According to r2SCAN+U, triclinic Ti₃O₅(SO₃) (space group P1) has an electron effective mass along a direction 20° from the reciprocal axis c* of 2.0 m_0, a m_e* at 12° from [11̄0] of 3.1 m_0 and a m_e* at 16° from [110] of 7.7 m_0. According to r2SCAN+rVV10, C8H12Ag2N4O6S (space group C2/c) has an electron m* (∥ a) of 0.93 m_0 and a conduction-band effective mass along b of 1.8 m_0.